When Zr3S3Se2Te in P3m1 is calculated with r²SCAN+D3(BJ), the average DOS within approximately ±0.4 eV of the Fermi level is 0.243 states/eV per atom.

When InGaNAs (11-20) in R3m (thickness t = 5.6 Å) is calculated with r²SCAN+D3(BJ), the γ_surf is 0.6 J m-2.

We ran DFT-HSE06 on AuZnGe (110) in F-43m (thickness t = 4.3 Å) (remark: doubtful) and found that its average DOS within approximately ±0.2 eV of the Fermi level is 0.358 states/eV per atom.

When Ca2Pd6Sb3 in P-62m is calculated with DFT-PBEsol, the heat of formation is -0.6 eV/atom.

When a neutral C interstitial in TaW4MoN6 in P-6m2 (48-atom cell, from the pure elements) is calculated with DFT-HSE06 (remark: doubtful: it includes the strain energy of another functional's geometry), the energy of formation is 1.0 eV.

We ran DFT-r2SCAN on Si2GeSn in P1 and found that its lattice parameter a is 4.078 Å, its lattice parameter b is 6.703 Å and its length of lattice vector c is 7.643 Å.

We ran DFT-HSE06 on CsRb3Ge2Cl6Br2 in Amm2 and found that its atomic volume is 34 Å3/atom.

We ran DFT-r2SCAN on Ra_Cs (10-fold site) in Cs3MnI5 in I4/mcm (1 of 12 replaced) and found that its total magnetic moment per cell is 19 μB and its maximum local spin moment is 4.408 μB.

When Rh2CoSe6 (110) in C2/m (thickness t = 14.3 Å) is calculated with DFT-PBEsol, the work function Φ is 5.3 eV.

When Pb_In (12-fold site) in CaZnIn5 in P4/mmm (1 of 20 replaced) is calculated with r²SCAN+rVV10+SOC, the average DOS within approximately ±0.4 eV of the Fermi level is 0.377 states/eV per atom.

When La4PdNi in P4/mcc is calculated with DFT-r2SCAN, the calculated electronic band gap is 0.0 eV.

When Ta3W in P4/mmm is calculated with EAM (force field), the compression modulus is 217 GPa.

We ran DFT-HSE06 on Cu_Se^{0} (site 2 of 2) in Cu2ZnSiSSe3 in P1 (supercell size: 40 atoms) and found that its calculated energy of the lowest unoccupied state relative to the highest occupied state is 0.000 eV.

When BaH4O2Br2 (001) in C2/c (thickness t = 7.6 Å) is calculated with r²SCAN+D3(BJ)-ATM, the E_vac − E_VBM is 6.8 eV.

We ran DFT-HSE06 on Ge_Cu in copper zinc silicon selenide (Cu2ZnSiSe4) in Pmn2_1 (1 of 8 replaced) (remark: doubtful: the run may have ended in a false, metastable or unconverged electronic or spin state) and found that its calculated largest eigenvalue gap in the neighborhood of the Fermi level is 1.185 eV, its calculated energy of the lowest unoccupied state relative to the highest occupied state is 0.000 eV, its total magnetic moment per cell is 0.000 μB and its maximum local spin moment is 0.000 μB. Measurements on undoped Cu2ZnSiSe4 (wurtz-stannite, Pmn21) find a band gap of 2.2 eV (300 K, indirect).

When Si_Ga in Ba2Pt5Ga4 in Fmmm (1 of 12 replaced) is calculated with DFT-r2SCAN, the average DOS within approximately ±0.4 eV of the Fermi level is 0.383 states/eV per atom.

We ran DFT-HSE06 on YTiCu2Pd4 in Pmm2 and found that its average DOS within approximately ±0.4 eV of the Fermi level is 0.422 states/eV per atom and its mixing energy relative to YTiPd6 and YTiCu6 in the Pmm2 structure is -63.31 meV atom⁻¹.

When YAgS2 in P-42_1m is calculated with DFT (LDA), the heat of formation is -1.5 eV/atom.

When the (100) surface of Sr2TiO3F2 in P4/nmm (7.5 Å film) is calculated with DFT-PBEsol, the CBM depth below vacuum is 2.4 eV.

When Ta6Ru5Rh in C2/m is calculated with vdW-DF3-opt1, the average DOS within approximately ±0.4 eV of the Fermi level is 0.646 states/eV per atom.

When RbCl3 (100) in P-1 (thickness t = 11.0 Å) is calculated with EV93, the calculated min. direct gap is 2.498 eV.

We ran r²SCAN+SOC on Pd2ZnIn in P4/mmm and found that its average DOS within approximately ±0.4 eV of the Fermi level is 0.368 states/eV per atom.

When N_O in Ru4Cu3O12 in Im-3 (1 of 24 replaced) is calculated with MACE-MPA-0 (machine-learned potential), the substitutional energy is 2.6 eV.

We ran DFT-HSE06 on Ag2CdSiS4 (100) in I-42m (thickness t = 13.8 Å) and found that its CBM depth below vacuum is 4.9 eV.

When Ni3GaB in R-3m is calculated with EV93, the average DOS within approximately ±0.4 eV of the Fermi level is 0.553 states/eV per atom.

When V_Pd^{0} (site 2 of 2) in ZrPd6Zn in P4/mmm (vs. pure elements, 32 atoms/cell) is calculated with optPBE-vdW (remark: doubtful: it includes the strain energy of another functional's geometry), the energy of formation is 1.4 eV.

We ran HSE06+D3 on a sheet of LiO2Cl in P42/ncm (3 layers) and found that its calculated min. direct gap is 4.562 eV.

When V_Si^{0} in Co3Al3Si in R-3m (vs. pure elements, 28 atoms/cell) is calculated with DFT-PBEsol, the energy of formation is 2.7 eV.

We ran DFT-r2SCAN on the (110) surface of SrCaSi in F-43m (5.2 Å film) and found that its E_vac − E_VBM is 2.9 eV.

When BaBi2O6 (010) in Fddd (thickness t = 6.1 Å) is calculated with DFT-HSE06, the average nearest-neighbour interatomic distance is 2.089 Å, the distance between the top and bottom atomic planes of the slab is 4.566 Å and the minimum atomic pair distance r_min is 1.940 Å.

When NbMoN in P3m1 is calculated with MACE-MPA-0 (machine-learned potential), the compression modulus is 256 GPa.

When Sr3PbTe4 (110) in P4/mmm (thickness t = 13.1 Å) is calculated with DFT (LDA), the calculated electronic band gap is 1.7 eV.